Calculated properties

r2SCAN meta-GGA run on wurtzite GaN, boron atom occupying a gallium lattice site neighboring a beryllium atom occupying a gallium lattice site (BGa–BeGa), charge 0, Cs symmetry, local vibrational mode: the 11th highest of 11, in a phonon gap finished: mode kinetic energy fraction on N at 1.60 Å from the defect's B = 0.53, KE(defect B)/KE(mode) = 0.10, mode kinetic energy fraction on N at 1.67 Å from the defect's B = 0.06, KE(defect Be)/KE(mode) = 0.03
r2SCAN meta-GGA run on cubic InP (F-43m), magnesium atom occupying an indium lattice site neighboring a phosphorus-on-indium antisite defect (MgIn–PIn), charge 0, C1 symmetry, local vibrational mode: the 12th highest of 12 found about its light atoms, in a phonon gap (remark: further local modes may be missing) finished: KE(defect P)/KE(mode) = 0.22, fraction of the mode's kinetic energy on one P atom 2.31 Å from the defect P atom = 0.20, fraction of the mode's kinetic energy on one P atom 2.30 Å from the defect P atom = 0.13, normalized kinetic energy distribution (KED) weight of the In atom contributing most to the mode out of 3 nearby = 0.07, fraction of the mode's kinetic energy on a nearby In atom (2nd largest contribution among 3 such atoms) = 0.07, normalised kinetic energy distribution (KED) weight of the In atom contributing 3rd most to the mode out of 3 nearby = 0.06
r2SCAN meta-GGA run on 3C-SiC, hydrogen interstitial neighboring a hydrogen interstitial (H_i–H_i), 3C polytype, charge 0, Cs symmetry, local vibrational mode: the 3rd highest of 5, a bend or wag of H across its bond to Si finished: mode KE fraction carried by the defect H closest to Si = 0.94, angle between ⟨111⟩ and the displacement of the defect H atom closest to Si = 20 degrees
r2SCAN meta-GGA run on CaF2 (Fm-3m), O on F's site next to interstitial F, charge -1, C3v symmetry, local vibrational mode: the 2nd highest of 3, 2-fold degenerate (remark: may lie within the host's longitudinal optical band) finished: kinetic-energy fraction of the mode on an F neighbour 2.47 Å from the defect's F (largest among 3 such F atoms) = 0.24, KE(defect F)/KE(mode) = 0.15, mode kinetic-energy share on an F at 2.47 Å from the defect F, the 2nd greatest among 3 such sites = 0.15, kinetic-energy weight of the mode on the F neighbor 2.47 Å from the defect's F that ranks 3rd of 3 such atoms = 0.15, E_kin(atom)/E_kin(mode) for F at 2.57 Å from the defect F (larger ratio of 2 such atoms) = 0.03, fraction of the mode's kinetic energy on an F atom 2.57 Å from the defect F (smaller fraction of 2 such atoms) = 0.02
r2SCAN meta-GGA run on wurtzite AlN (P63mc), Si on Al's site next to interstitial N, charge +1, Cs symmetry, local vibrational mode: the highest of 2, mainly a stretch of N-N finished: KE(defect N)/KE(mode) = 0.60, modal KE fraction (N neighbor, 1.36 Å from defect N) = 0.36, KE(defect Si)/KE(mode) = 0.02, inclination to the c axis of the motion of the nitrogen atom in the defect = 55 degrees
r2SCAN meta-GGA run on bixbyite In2O3 (Ia-3), nitrogen atom occupying an oxygen lattice site neighboring a titanium atom occupying an indium lattice site (NO–TiIn), charge +2, C1 symmetry, local vibrational mode: the highest of 2, mainly a stretch of O-N finished: KE(defect N)/KE(mode) = 0.55, mode kinetic energy fraction on O at 1.51 Å from the defect's N = 0.38, kinetic energy distribution (KED) fraction for one titanium atom 1.92 Å from the defect's nitrogen = 0.03, angle between ⟨111⟩ and the displacement of the defect N atom = 13 degrees
r2SCAN meta-GGA run on zinc-blende CdTe (F-43m), In on Cd's site next to interstitial H, charge 0, C3v symmetry, local vibrational mode: the 2nd highest of 3, a bend or wag of H across its bond to In, 2-fold degenerate finished: KE(defect H)/KE(mode) = 0.99
r2SCAN meta-GGA run on CuAu-I ordered GaInAs2 (P-4m2), carbon atom occupying an arsenic lattice site neighboring a hydrogen interstitial (C_As–H_i), In and Ga in alternate (001) planes (the real alloy is mostly random), charge 0, Cs symmetry, local vibrational mode: the highest of 6, mainly a stretch of C-H (remark: the structure may be metastable in r2SCAN) finished: KE(defect H)/KE(mode) = 0.93, KE(defect C)/KE(mode) = 0.07, inclination to the c axis of the motion of the hydrogen atom in the defect = 52 degrees
r2SCAN meta-GGA run on diamond-cubic Ge, substitutional bismuth dopant neighboring a substitutional silicon dopant (BiGe–SiGe), at the measured lattice, charge +1, C3v symmetry, local vibrational mode: the highest of 2, 2-fold degenerate finished: KE(defect Si)/KE(mode) = 0.80, fraction of the mode's kinetic energy on a Ge atom 2.39 Å from the defect's Si atom (largest fraction among 3 such atoms) = 0.07, kinetic energy fraction of the mode localized on the 2nd largest contributor of the 3 Ge neighbors at 2.39 Å from the defect Si = 0.07, mode KE fraction on one Ge at 2.39 Å from defect Si (3rd highest of 3 values) = 0.07
r2SCAN meta-GGA run on zinc-blende GaP (F-43m), interstitial P, charge 0, Cs symmetry, local vibrational mode: the 3rd highest of 3 found about its light atoms, mostly of atoms other than the defect's P, in a phonon gap finished: fraction of the mode's kinetic energy on one P atom 2.10 Å from the defect P atom = 0.67, normalised kinetic energy distribution (KED) weight of the Ga atom contributing more to the mode out of 2 nearby = 0.10, fraction of the mode's kinetic energy on a nearby Ga atom (smaller contribution of 2 such atoms) = 0.10, KE(defect P)/KE(mode) = 0.03
r2SCAN meta-GGA run on 2H-MoS2 (P6_3/mmc), carbon atom occupying a sulfur lattice site neighboring a carbon atom occupying a sulfur lattice site (CS–CS), 2H polytype, at the measured lattice, charge 0, D3h symmetry, local vibrational mode: the 4th highest of 5, shared by the defect's C and C finished: fraction of the mode's kinetic energy on one of the two C atoms of the defect = 0.38, E_kin(atom)/E_kin(mode) for the other of the two C atoms in the defect = 0.38, fraction of the mode's kinetic energy on a Mo atom 2.02 Å from the defect's C atom (largest fraction among 3 such atoms) = 0.05, kinetic energy fraction of the mode localized on the 2nd largest contributor of the 3 Mo neighbors at 2.02 Å from the defect C = 0.05, mode KE fraction on one Mo at 2.02 Å from defect C (3rd highest of 3 values) = 0.05, vibration angle from the c-axis for one of the two defect C atoms = 1 degrees
r2SCAN meta-GGA run on tetragonal SnO, nitrogen atom occupying an oxygen lattice site neighboring a hydrogen interstitial (N_O–H_i), charge 0, C1 but nearly Cs symmetry, local vibrational mode: the 2nd highest of 4, a bend or wag of H across its bond to N finished: KE(defect H)/KE(mode) = 0.96, KE(defect N)/KE(mode) = 0.03, inclination to the c axis of the motion of the hydrogen atom in the defect = 62 degrees
r2SCAN meta-GGA run on rhombohedral AlLaO3, hafnium atom occupying an aluminum lattice site neighboring a hydrogen interstitial (Hf_Al–H_i), charge +1, C1 symmetry, local vibrational mode: the 3rd highest of 4 (remark: may depend on the cell's size and k-points) finished: mode kinetic energy fraction on O at 1.54 Å from the defect's H = 0.02, inclination to the c axis of the motion of the hydrogen atom in the defect = 74 degrees
r2SCAN meta-GGA run on HfO2 (Pca21), N on O's site, charge +3, at a 3-fold site of O, C1 symmetry, local vibrational mode: the highest of 2, mainly a stretch of O-N finished: KE(defect N)/KE(mode) = 0.62, mode kinetic energy fraction on O at 1.45 Å from the defect's N = 0.27, mode kinetic energy fraction on O at 1.46 Å from the defect's N = 0.10
r2SCAN meta-GGA run on hexagonal La2O3 (P-3m1), silicon atom occupying a lanthanum lattice site neighboring an oxygen vacancy (SiLa–VO), charge +1, at a 4-fold site of O, C1 but nearly Cs symmetry, local vibrational mode: the 3rd highest of 3, mainly a stretch of O-Si finished: mode kinetic energy fraction on O at 1.73 Å from the defect's Si = 0.39, KE(defect Si)/KE(mode) = 0.35, kinetic energy distribution (KED) fraction for the more strongly contributing of 2 O atoms located 1.71 Å from the defect Si = 0.10, kinetic energy distribution (KED) fraction for the more weakly contributing of 2 O atoms located 1.71 Å from the defect Si = 0.08, inclination to the c axis of the motion of the silicon atom in the defect = 28 degrees
r2SCAN meta-GGA run on zinc-blende ZnS (F-43m), silver atom occupying a zinc lattice site neighboring a hydrogen interstitial (Ag_Zn–H_i), charge 0, C3v symmetry, local vibrational mode: the 3rd highest of 4, mostly of atoms other than the defect's H, 2-fold degenerate, in a phonon gap finished: mode kinetic energy fraction on S at 1.37 Å from the defect's H = 0.64, normalized kinetic energy distribution (KED) weight of the Zn atom contributing most to the mode out of 3 nearby = 0.06, fraction of the mode's kinetic energy on a nearby Zn atom (2nd largest contribution among 3 such atoms) = 0.06, normalised kinetic energy distribution (KED) weight of the Zn atom contributing 3rd most to the mode out of 3 nearby = 0.06, KE(defect H)/KE(mode) = 0.05